Rh2Ta [Cmmm, no. 65], under biaxial strain of +0.8% in the (001) plane by HSE06 → near-Fermi-level density of states (DOS, window half-width ≈ 0.2 eV) 0.310 states/eV per atom, energy relative to the unstrained structure 2.507 meV per atom, mean biaxial stress (tension positive) 3.350 GPa
AcGaF6 [R-3m] by PBEsol → electron band mass 0.47 m₀
Mg2SSe3Zn2 [P3m1, no. 156] by r2SCAN → static dielectric constant κ 8.2
Sc2NS [P63/mmc] by r2SCAN → phonon-induced electrical resistivity parallel to the basal plane at 300 K 19.15 uOhm cm, 300 K lattice-scattering resistivity along c 162.0 uOhm cm, electron-phonon mass enhancement parameter λ 0.361, electron mean free path at 300 K 5.835 nm
Ag3CuNi [Cm, no. 8], pressurized to 4 GPa by PBEsol → atomic volume 14.0 A^3/atom
GaAl3PAs3 [Pm] by PBEsol → atomic volume 22.2 A^3/atom
BeNa2I3Br [Cm] by PBEsol → average distance from the Na site to its 4 nearest neighbors 3.084 Å
InGaZnO4 [R3m], +0.5% biaxial strain in the (10-10) plane by PET-OMAD-S+D3(BJ) (machine-learned potential) → energy relative to the unstrained structure 0.425 meV per atom, mean biaxial stress (tension positive) 1.169 GPa
Ag2CsNaSe2 [P-3m1, no. 164] by HSE06 → D_calc 5.394 g/cm3, mean nearest-neighbour (NN) spacing 2.908 Å, length of lattice vector a 4.577 Å, cell parameter along the c axis 8.984 Å, average distance from the Cs site to its 12 nearest neighbors 3.815 Å
LaNb2O8Y [I-4, no. 82] by SevenNet-0+D3(BJ) (machine-learned potential) → atomic volume 13.4 A^3/atom
Al2PSb [R3m, no. 160] by HISS → computed E_gap 1.22 eV
Mg4Pt3AuGa2 [C2] by PET-OMat-S (machine-learned potential) → ΔH_f -0.69 eV per atom